- Mg14MnCrO16 (Pmmm): r2SCAN+U distance to the next valence band of its spin 0.27 eV
- BaYInBr6 (P-31c): r2SCAN+rVV10 electrons per atom (filled shells, Ba 5p) 6.0, band centre from the valence band top (filled shells, Ba 5p) -12.38 eV, electrons per atom (filled shells, Y 4d) 1.7, electrons per atom (filled shells, In 5s) 2.0, band centre from the valence band top (filled shells, In 5s) -2.27 eV, electrons per atom (filled shells, In 5p) 0.8
- Ba4ScNb3O12 (Im-3m): r2SCAN meta-GGA plasma frequency 3.05 eV, rms Fermi velocity 4.31 ×10⁵ m/s, resistivity times mean free path 23.0 ×10⁻¹⁶ Ω m², spin polarisation of current 15 %
- CsNa2Te2 (P21/m): r2SCAN+rVV10 electrons per atom (filled shells, Cs 5p) 6.0, band centre from the Fermi level (filled shells, Cs 5p) -9.67 eV, electrons per atom (filled shells, Te 5s) 1.8, band centre from the Fermi level (filled shells, Te 5s) -10.84 eV, electrons per atom (filled shells, Te 5p) 5.0, band centre from the Fermi level (filled shells, Te 5p) -2.27 eV
- Li2ZnSn (Fm-3m): r2SCAN meta-GGA states at the Fermi level 0.27 per eV per atom
- Sr2Rh4SnBi3 (P-4m2): r2SCAN meta-GGA energy of formation -0.52 eV per atom
- Nb7W (I4/mmm): r2SCAN meta-GGA interband ε2 (0.5 eV) 45, interband ε2 (0.75 eV) 13, interband ε2 (1 eV) 9.0, interband ε2 (1.25 eV) 11, interband ε2 (1.5 eV) 15, interband ε2 (2 eV) 20
- Y5ScAl6 (Immm): r2SCAN meta-GGA plasma frequency 3.30 eV, rms Fermi velocity 5.23 ×10⁵ m/s, resistivity times mean free path 26.1 ×10⁻¹⁶ Ω m², lowest plasma frequency 3.19 eV, highest plasma frequency 3.36 eV, resistivity times mean free path along best axis 25.3 ×10⁻¹⁶ Ω m²
- hexavanadium tridecaoxide (Fmmm): r2SCAN+U net moment 0.00 μB per atom
- magnesium indium sulfide (P-1): r2SCAN+rVV10 shifted to the HSE06 gap onset of direct absorption at 1 per μm 2.84 eV, calculated onset above band gap 0.18 eV, onset of direct absorption at 10 per μm 3.83 eV, direct absorption at 589 nm 0.00 per μm, efficiency of an ideal solar cell 0.5 μm thick by direct absorption 6.0 %
- AgAu2Zn3 (Cmmm): r2SCAN meta-GGA plasma frequency 8.08 eV, rms Fermi velocity 13.3 ×10⁵ m/s, resistivity times mean free path 10.5 ×10⁻¹⁶ Ω m², lowest plasma frequency 7.49 eV, highest plasma frequency 8.62 eV, resistivity times mean free path along best axis 9.45 ×10⁻¹⁶ Ω m²
- ThV2O6 (C2/m): r2SCAN+U electrons per atom (filled shells, Th 6d) 1.2, band centre from the valence band top (filled shells, Th 6d) -4.64 eV, electrons per atom (filled shells, Th 5f) 0.6, band centre from the valence band top (filled shells, Th 5f) -3.37 eV, electrons per atom (filled shells, V 3d) 2.9, band centre from the valence band top (filled shells, V 3d) -3.65 eV
- Mg2Cd2Te3Se (C2): r2SCAN+rVV10 gap slope with pressure 74.4 meV/GPa, calculated gap slope with log volume -3.20 eV, calculated least direct gap slope with log volume -3.20 eV, hydrostatic bulk modulus 43.1 GPa
- AgPdSbSe3 (P212121): r2SCAN + spin-orbit coupling valence spin splitting 29 meV, conduction spin splitting 10 meV
- EuPt4Hg (F-43m): r2SCAN meta-GGA states at Fermi level with spin-orbit coupling 1.05 per eV per atom
- Ba2Al2O5 (Imma): r2SCAN meta-GGA electron mass (along b) 0.42 m_e, electron mass (along c) 0.52 m_e, electron mass (along a) 0.59 m_e
- LiTi2I6 (P-1): r2SCAN+U+rVV10 shifted to the HSE06 gap refractive index at long wavelengths 2.25, electronic permittivity 5.06, refractive index at 589 nm 2.36, birefringence at long wavelengths 0.165, birefringence at 589 nm 0.211, onset of direct absorption at 1 per μm 1.33 eV
- Au2TiIn (Fm-3m): r2SCAN meta-GGA bulk modulus 133 GPa
- BaAs3 (P21/c): r2SCAN+rVV10 hole mass (at 6° from the normal to the bc plane) 0.88 m_e, hole mass (along b) 1.1 m_e, hole mass (at 6° from c) 1.7 m_e
- Sc6Ni5Ru (Cmmm): r2SCAN meta-GGA (remark: metallic, and in good metals electrons carry most of the heat) bulk over shear modulus 2.54, longitudinal sound speed 5.64 km/s, transverse sound speed 2.87 km/s, mean sound speed 3.21 km/s, Debye temperature 382 K, minimum lattice thermal conductivity 1.0 W/(m K)
- Y3HfRu4 (R-3m): r2SCAN meta-GGA mean Bader charge (Y) 1.51 e, mean Bader charge (Hf) 1.48 e, mean Bader charge (Ru) -1.50 e
- Ba3PN (P63/mmc): r2SCAN+rVV10 (remark: elastically unstable) elastic constant (C11) 80.1 GPa, elastic constant (C12) 20.2 GPa, elastic constant (C13) 12.5 GPa, elastic constant (C33) 86.2 GPa, elastic constant (C44) -15.6 GPa
- Nb3Mo2Ru (Cmmm), 99Ru Mössbauer spectrum: r2SCAN meta-GGA isomer shift against Ru metal (Ru) 0.03 mm/s, quadrupole coupling (Ru) -0.19 mm/s, field gradient Vzz (Ru) -2.43 ×10²¹ V/m², field gradient's asymmetry (Ru) 0.11
- Mg2ZrZn9 (R-3m): r2SCAN meta-GGA volume 15.7 Å³ per atom